DFT results

formula & space group & functional & result \\
\hline
orthorhombic Sr2Si2O5(OH)2·H2O & Fdd2 & DFT-r2SCAN & calculated direct band gap 5.69 eV \\
MnPa2MoO8 & I-4m2 & DFT-HSE06 & calculated direct band gap 3.29 eV \\
rhombohedral ScYBa3S6 & R-3c & DFT-HSE06 & calculated direct band gap 3.09 eV; calculated band gap with SOC 3.00 eV \\
triclinic C20H20Cl2CoN4O10 & P-1 & DFT-HSE06 & calculated direct band gap 3.53 eV \\
monoclinic CaSO3 & P21/m & DFT-HSE06 & calculated direct band gap 5.81 eV; calculated band gap with SOC 5.81 eV \\
monoclinic Cs2MnSO4F3 & P21/c & DFT-HSE06 & calculated direct band gap 3.68 eV \\
rhombohedral Pu3NpK3Se8 & R-3m & DFT-HSE06 & calculated direct band gap 1.93 eV \\
monoclinic CrTl2S3 & C2/c & DFT-HSE06 & calculated direct band gap 0.79 eV; calculated band gap with SOC 0.68 eV \\
rhombohedral NpMnCa2O6 & R-3 & r²SCAN+U & calculated direct band gap 1.34 eV; calculated band gap with SOC 1.17 eV \\
triclinic Fe2TiV3P6O24 & P1 & DFT-HSE06 & calculated direct band gap 1.55 eV \\
rhombohedral BaCoP2O8 & R-3 & DFT-HSE06 & calculated direct band gap 2.59 eV \\
YGaNpO6 & P-31c & DFT-HSE06 & calculated direct band gap 3.78 eV \\